Simulation summary

At the HSE06, intrinsic part, bands filled at 300 K level, Bi3SbAs2 (#156) shows a σSH (HSE06) of 436 ħ/e S/cm and a collinear spin Hall conductivity from HSE06 with spins parallel to the spin current of 379 ħ/e S/cm. According to DFT-r2SCAN, Ti2Nb3Co4CuGe4Si (I-4m2) (temperature: 300) has a LTC in the direction of easiest heat flow at 300 K from the phonon Boltzmann equation at the r2SCAN level of 21.46 W m⁻¹ K⁻¹, a r2SCAN-BTE orientationally averaged lattice thermal conductivity at 300 K in the isotopically pure limit of 19.34 W m⁻¹ K⁻¹, a r2SCAN BTE 4ph share of heat-carrying phonon scattering at T = 300 K of 3.1 %, a Λ50 at 300 K (phonon BTE, r2SCAN) of 56.9 nm, an a-axis lattice thermal conductivity at 300 K (r2SCAN, phonon BTE) of 21.46 W m⁻¹ K⁻¹ and a lattice thermal conductivity along the b axis at 300 K (BTE, r2SCAN) of 21.46 W m⁻¹ K⁻¹. According to DFT-r2SCAN, the (201) surface of Hf2TiNb3O9N3 (P21) has a specific surface energy of 1.37 J/m^2. According to Boltzmann equation in r2SCAN, Ru2ZnIn4Sn (#84) (temperature: 300) has a r2SCAN BTE lattice thermal conductivity at 300 K, averaged over x, y and z of 3.49 W m⁻¹ K⁻¹, a smallest eigenvalue of the κL tensor at 300 K (r2SCAN-BTE) of 3.12 W m⁻¹ K⁻¹, a ratio of maximum to minimum directional lattice thermal conductivity at 300 K from the Boltzmann transport equation with the r2SCAN functional of 1.18, an average phonon linewidth-to-frequency ratio at 300 K from the Boltzmann transport equation with r2SCAN of 1.26 % and a fraction of the phonon thermal conductivity carried by interband tunneling at 300 K (r2SCAN BTE) of 5.77 %. According to r2SCAN+U, CrRhF6 (#155) has a formation energy from the elements of -2.43 eV per atom. According to DFT-r2SCAN, Cd2Se7O16 (#1) has a shear modulus of 11 GPa and a modulus of elasticity in tension of 29 GPa. At the DFT (LDA) level, PbAs (#194) shows a formation energy from the elements of 0.10 eV per atom. At the anisotropic Eliashberg theory in r2SCAN level, MoTc2Ga (#225) (spin-orbit: if heavy) shows an anisotropic Eliashberg Tc with the r2SCAN functional (incl. SOC correction, if any) of 1.9 K. According to r2SCAN+U, V2Mo2O11 (C2/m) has a density ρ of 3.75 g/cm^3, an energy above the convex hull of competing phases of 107 meV per atom and an electronic DOS g(EF) of 0.10 per eV per atom. According to r2SCAN+rVV10, Tl2Ag2TeS (#11) has a shear modulus of 13 GPa and a modulus of elasticity in tension of 36 GPa. At the DFT-r2SCAN level, CaAuSn(331) (#216) shows a specific surface energy of 0.81 J/m^2. According to DFT-r2SCAN, B20 osmium monosilicide has a B0 of 224 GPa. According to DD-r2SCANH with spin-orbit coupling, Cd2GaF7 (P21/c) has a calculated band gap Eg of 8.37 eV. According to Boltzmann equation in r2SCAN+rVV10, ilmenite zinc metastannate (temperature: 300) has an average lattice thermal conductivity at 300 K (r2SCAN+rVV10) of 7.9 W m⁻¹ K⁻¹, a smallest eigenvalue of the κL tensor at 300 K (r2SCAN-BTE) of 6.90 W m⁻¹ K⁻¹, a ratio of maximum to minimum directional lattice thermal conductivity at 300 K from the Boltzmann transport equation with the r2SCAN functional of 1.23, an average phonon linewidth-to-frequency ratio at 300 K from the Boltzmann transport equation with r2SCAN of 2.10 % and a fraction of the phonon thermal conductivity carried by interband tunneling at 300 K (r2SCAN BTE) of 4.00 %. According to DFT-r2SCAN, Sr6TeO6F6 (#148) has a density ρ of 4.67 g/cm^3 and a cohesive energy of 5.17 eV per atom. At the r2SCAN+rVV10 level, PtAuTe4 (C2/m) shows a shear modulus of 33 GPa and a modulus of elasticity in tension of 84 GPa.